DFT results

gas-phase dissociative ionization e⁻ + ZnCl(acac) → ZnCl + acac⁺ (rearranged) + 2 e⁻, acac: acetylacetonato by PBE0-D3(BJ)//ωB97X-D3(BJ) (remark: not checked against measurements) -> thermodynamic threshold (T = 0 K) 12.40 eV
amorphous SiO2 with 4.1 OH per nm², tricarbonyl(trimethylenemethane)ruthenium adsorbed on a full inhibitor layer of 1,3-dimethylimidazol-2-ylidene (bound by IMe + H* → C5H9N2*; 0.7 per nm²), 1.45 nm² cell, gas at 10 Pa by transition-state theory on HSE06-D3(BJ)//r2SCAN+rVV10 (remark: not checked against measurements; one patch of a glass that a learned potential made; the slab has a lower form; with estimated vibrations) -> base-10 logarithm of the equilibrium fractional coverage of the intact adsorbate at 250 °C, without reactions -7.4
aqueous-phase scission of the Si-O linkage by HF in the Si(OSiH3)2(CH3)-OSiH3 cluster representing a low-κ SiCOH dielectric, 3 extra explicit H2O, [etchant] = 1 M, associative pathway by ωB97M-V/SMD//B3LYP-D4 (remark: this method missed its lab check) -> ΔG of the reactant complex vs. separated reactants (25 °C) 33.4 kJ mol⁻¹, G(TS1) − ΣG(isolated reactants) at 25 °C (Si–F bond formation and 2 H transfers) 71.4 kJ mol⁻¹, free energy ΔG of the reaction intermediate referenced to infinitely separated reactants (adduct, 25 °C) 68.4 kJ mol⁻¹, relative Gibbs energy of the post-reaction complex (25 °C, separated reactants as zero) 22.2 kJ mol⁻¹
amorphous In-Ga-Zn-O (In:Ga:Zn = 5:1:3), Zn atom (bonded to 4 O; 2.95 Å from the defect) at an O vacancy holding one H (charge +1; as H on metal; the missing O was bonded to 1 Ga and 2 Zn; nearest metals Ga at 1.8 Å, Zn at 2.0 Å, Zn at 2.3 Å, Zn at 2.9 Å and Zn at 3.2 Å) by LAK on r2SCAN geometries (remark: such values missed their lab check; a learned potential made the glass) -> zinc-67 quadrupolar coupling C_Q 25.8 MHz